DFT results

reaction Ru(hfac)2(CO)2* + O* → Ru(CF3C(O)CC(CF3)O)(hfac)(CO)2* + OH* on Ru(0001), hfac: hexafluoroacetylacetonate
functional: r²SCAN+rVV10//rev-vdW-DF2
remark: the same calculation in rev-vdW-DF2 missed its lab check
E_TS − E_IS, with the reactants adsorbed separately as the initial state: 2.70 eV